Calculated properties

| compound | symmetry | method | cell volume per atom [Å³/atom] |
|---|---|---|---|
| Co5Ga2Ge2 | R-3m | r2SCAN | 13 |
| KLiGdF5 | P2_1/c, monoclinic | r2SCAN | 14 |
| Ni9Sc2O12 | C2/m, monoclinic | r²SCAN+U | 10 |
| Ba8SiO6 | I4/mmm, tetragonal | r2SCAN | 25 |